DFT results

Cd5SSeTe3 (space group R3m), +1.6% uniaxial strain along [0001], other dimensions held
functional: HSE06
calculated band gap: 0.91 eV